Simulation summary

Compound & Symmetry & Case & Theory & Remark & Result \\
\hline
α-cristobalite SiO$_{2}$(101) slab with single (Q3) silanols at a coverage of 4.9 nm⁻² & - & Mo atom (in Cl3H2MoN; bonded to N and 3 Cl, and to O of the surface) of the adsorbed product of the step O-MoCl4* + NH3 → O-MoCl3(NH2)* + HCl (earlier: MoCl5 binds at O-H and loses Cl as HCl), surface coverage 0.61 nm⁻² & r2SCAN+rVV10 & the product may have lower forms & Mo–N bond length 1.92 Å; minimum Mo–Cl bond length 2.28 Å; longest Mo–Cl bond length 2.41 Å; adsorbate–surface Mo–O bond length 1.80 Å; height z (z = 0 at the top heavy atom of the adsorbate-free surface) 1.3 Å \\
diamond cubic silicon & Fd$\bar{3}$m & fluorine interstitial next to zinc on a lattice site, charge +1, C1 symmetry, atom: the defect's F, with 1 Si and 1 Zn as neighbours & r²SCAN & a nearby empty level may soften the modes too much & on-site force constant along the stiffest axis (all other atoms fixed) 27.7 eV/Å²; on-site force constant along the intermediate principal axis (all other atoms fixed) 1.09 eV/Å²; on-site IFC (softest axis, other atoms fixed) 0.70 eV/Å² \\
InGaZnO$_{4}$ (amorphous, bare surface) & - & reaction AlCl3 → AlCl2* + Cl* (dissociative adsorption), simulation box cross-sectional area: 1.16 nm2 & r2SCAN+rVV10 & one patch of a glass that a learned potential made & change in the cell's outward dipole (with the products adsorbed, from the surface before the step) -0.32 e Å \\
free-standing HfO$_{2}$ slab (parent phase: polar orthorhombic Pca21, orientation: (110), cation layers: 8) & - & polar axis: c, adsorbed NH$_{3}$: 1 per face, cell area: 36 Å² & r2SCAN+rVV10 & the same calculation in HSE06 missed its lab check; sensitive to the arrangement of H; the k-mesh can miss a band edge & depth of the bulk valence band maximum below the average of the two surface vacuum levels 6.33 eV \\